Calculated properties

optB88-vdW//rev-vdW-DF2 gives AlBrI* → AlBr* + I* on D0₂₃-ZrAl₃(110), Al-terminated (remark: this method puts whole depositions too far uphill) a reaction energy with each species adsorbed separately of 0.06 eV.

PBEsol on HSE06 geometries gives the carbon-carbon pair (C_O–C_O) in monoclinic zirconium dioxide in P2₁/c (charge -1, spin 1/2, on the O site with 4 Zr at a mean 2.21 Å and the O site with 3 Zr at a mean 2.09 Å, about C1 symmetry, nucleus: O with 3 Zr at 2.03 to 2.16 Å, 2.99 Å from the atom with the most spin) (remark: this charge is never the stable one) a ¹⁷O A_iso of -2.68 MHz, an anisotropic ¹⁷O hyperfine coupling constant b (A∥ = a + 2b) of -3.34 MHz, an e²qQ/h for ¹⁷O of -0.40 MHz and a spin density integrated over the atom's Voronoi cell of 0.029 electrons.